Simulation summary

1. SiO2/Si(001) (model 2), Si dangling bond (backed by three Si, a centre of the Pb family) near the interface, 1.1 Å from interface 1 into Si, Fermi energy at the Si VBM, chemical potential from H2 molecules: r²SCAN (remark: one site in one model; not checked against measurements) defect formation energy at charge +1, measured from the H-passivated configuration of the site 1.29 eV, defect formation energy at charge 0, measured from the H-passivated configuration of the site 1.02 eV, defect formation energy at charge -1, measured from the H-passivated configuration of the site 1.75 eV
2. N dangling bond (backed by two Ga and one Al) near the interface of SiO2 on the polar faces of Al0.25Ga0.75N, 1.1 Å inside Al0.25Ga0.75N from interface 2 between its (000-1) N face and SiO2, Fermi level at the Al0.25Ga0.75N valence band maximum, H2 molecule as reference: HISS (remark: one site in one model; not checked against measurements) defect formation energy at charge 0, measured from the H-passivated configuration of the site 2.73 eV, defect formation energy at charge -1, measured from the H-passivated configuration of the site 4.93 eV